1. MoO3 (I23, cubic): r2SCAN+U ΔH_f -1.9 eV atom⁻¹; vs measured: MoO3 (Pnma): formation enthalpy -746.1 kJ/mol, or -1.933 eV/atom (298 K)
2. GeTa2O7 (P2/c, monoclinic): r2SCAN+rVV10 mass per unit volume 7.36 g/cm3, formation energy with respect to competing phases 57 meV per atom, cohesive energy (E_coh) 6.77 eV atom⁻¹
3. CrF3 (Pnma, orthorhombic): r2SCAN+U maximum local moment m_max 2.39 μ_B, saturation magnetisation μ_0M_s 0.00 T, energy by which FM order is favored over the best competing order -10 meV per magnetic atom; vs measured: CrF3 (R-3c): ordered moment 3 μB (for Cr, 4.2 K)
4. Cs4GeO3(NH2)2 (P2_1/c, monoclinic): DFT (r2SCAN) mass per unit volume 4.26 g/cm3, formation energy with respect to competing phases -20 meV per atom, cohesive energy (E_coh) 3.50 eV atom⁻¹
5. BaMgTe2 (Pnma, orthorhombic), (100)-oriented surface: r2SCAN+rVV10 specific surface energy 0.6 J/m2
6. Sm2CrNiSi4 (Pmmn, orthorhombic), (100)-oriented surface: DFT (r2SCAN) vacuum work function 4.1 eV
7. NiPt2Cd (P4/mmm, tetragonal): DFT (r2SCAN) modulus of rigidity 65 GPa, E 175 GPa
8. Mg3Ni3Rh8Ga2 (Pm-3m, cubic): DFT (r2SCAN) average volume per atom 13 A^3/atom
9. ScMgPS (Pnma, orthorhombic), (101)-oriented surface: r2SCAN+rVV10 specific surface energy 0.9 J/m2
10. PbTi11N11 (P4/nmm, tetragonal), spin-restricted: DFT (r2SCAN) ΔH_f -1.8 eV atom⁻¹
11. VO2 (C2/c, monoclinic): r2SCAN+U calculated direct gap E_g^dir 0.45 eV
12. Nb3Mn2Pd (I4_1/amd, tetragonal): DFT (r2SCAN) average volume per atom 16 A^3/atom
13. Nb2F (C2/m, monoclinic), spin-restricted: DFT (r2SCAN) ΔH_f -1.3 eV atom⁻¹
14. Sc5C3As (Pnnm): DFT (r2SCAN) (remark: the magnetic order is undecided) net magnetization 0.0 μB/atom
15. Hg2Zn3O5 (P-3m1): r2SCAN+rVV10 mass per unit volume 10.01 g/cm3, formation energy with respect to competing phases 147 meV per atom, cohesive energy (E_coh) 3.11 eV atom⁻¹, total DOS at the Fermi energy 0.11 per eV per atom
16. Fe8Al (R-3), (11-23) surface: DFT (r2SCAN) specific surface energy 2.5 J/m2
17. ThFeSi3 (I4mm): DFT (r2SCAN) mass per unit volume 7.48 g/cm3, formation energy with respect to competing phases 0 meV per atom, cohesive energy (E_coh) 5.44 eV atom⁻¹, total DOS at the Fermi energy 0.37 per eV per atom
18. KClF4 (I4/mcm, tetragonal): hybrid DFT (HSE06) calculated direct gap E_g^dir 5.56 eV
19. Zn3AlSb3 (C2/m, monoclinic): r2SCAN+rVV10 ΔH_f -0.1 eV atom⁻¹
20. V3O5 (P2/c, monoclinic): r2SCAN+U ΔH_f -2.5 eV atom⁻¹; vs measured: formation enthalpy -1933 kJ/mol (298 K)
21. Re2RuZn2P3 (P2/m): r2SCAN+rVV10 net magnetization 0.0 μB/atom
22. CrRuO5 (P-42_1m, tetragonal): r2SCAN+rVV10 ΔH_f -1.5 eV atom⁻¹
23. YCrCoSi2 (P4/nmm, tetragonal), (001)-oriented surface: DFT (r2SCAN) specific surface energy 1.8 J/m2
24. ScMo2N3 (P6_3/mmc, hexagonal), (10-10)-oriented surface: DFT (r2SCAN) specific surface energy 1.4 J/m2